Computed values

crystal; symmetry; system; theory; remark; result
ordered Zr0.25Ti0.75; P6/mmm; -; r2SCAN, from the Fermi surface; -; average plasma frequency ωp 2.08 eV
potassium hexafluoroosmate(V) (KOsF6); R-3; -; the spin-polarised Bethe-Salpeter equation (on G0W0's levels from HSE06); -; lowest d-d exciton energy (BSE) 4.32 eV
ordered Mg0.5Cd2.5As2; I41/a; -; HSE06; -; calculated Eg 0.4 eV
Sc3ZrSe4; Pm-3m; -; r2SCAN; -; calculated Eg 0.0 eV
BaHgS2; C2/m; -; PBEsol; -; "modulus of rigidity (G) 13 GPa; Young modulus 31 GPa"
Ti2Nb; P-3m1; -; r2SCAN; -; V/N 18 Å³/atom
Cu2Ta2Nb2O11; C2/c; -; r2SCAN+U; -; bulk modulus K 180 GPa
Zr4TeO11; P-1; -; HSE06; -; "calculated direct band gap 4.11 eV; mass density 4.65 g/cm³"
rock-salt lanthanum phosphide; Fm-3m; temperature: 900, bands: hse06, carriers: electrons, doping: 19; perturbation theory (r2SCAN); -; high-frequency dielectric constant used as input to AMSET 18.0
TaZn2Al; P4/mmm; spin-orbit: if heavy; Ziman's formula (on r2SCAN's electron-phonon coupling, with PBEsol's spin-orbit correction); -; temperature coefficient of the phonon-limited resistivity at 300 K (r2SCAN, with any spin-orbit correction) 0.375 % per K
Li3Zr3TiNi4In3Pb; Cm; temperature: 300, bands: hse06, carriers: electrons, doping: 19; phonons at Γ and the response to a field (r2SCAN); -; "AMSET input static dielectric constant ε0 32.5; effective phonon energy for polar optical scattering 28 meV"
ordered Na0.5Li0.5TaO2; P-3m1; -; r2SCAN; -; V/N 10 Å³/atom
BaMgHgSb2; Pnma; temperature: 600, bands: hse06, carriers: holes, doping: 19; strained cells' levels (r2SCAN, without spin-orbit coupling); -; valence-band deformation potential 2.5 eV
Zr3NiAl2N; Fd-3m; (110) surface, no spin; PBEsol; -; surface energy 2.2 J m-2
SmBiV2W2O12; Pc; -; Boltzmann equation in r2SCAN+U; without scattering by spins; "r2SCAN+U Boltzmann-transport phonon thermal conductivity anisotropy factor (highest/lowest direction) at T = 300 K 1.57; lowest directional κL at 300 K (r2SCAN+U, phonon BTE) 2.61 W/(m·K); mean phonon thermal conductivity κph at 300 K calculated using r2SCAN with a Hubbard U correction 3.28 W/(m·K)"
SrAl2O(BO3)2; R32; -; r2SCAN; without LO-TO splitting; highest optical phonon frequency at Γ 1289 cm⁻¹